## α-cristobalite SiO2(101) with 4.9 single silanols per nm², reaction O-W(NtBu)2(NMe2)* + NH3 → O-W(NtBu)2(NH2)* + HNMe2 (co-reactant's ligand exchange; following O-H* + W(NtBu)2(NMe2)2 → O-W(NtBu)2(NMe2)* + HNMe2; the grafted W is bonded to one O of the surface), 1.63 nm² cell
r2SCAN+rVV10 results
zero-point correction to the activation barrier (from the adsorbed state): -0.02 eV
zero-point correction to the transition-state energy (relative to the separated reactants): 0.08 eV
zero-point correction to the adsorption energy before reaction: 0.10 eV
zero-point correction to the reaction energy (from the separated reactants to the separated products): 0.08 eV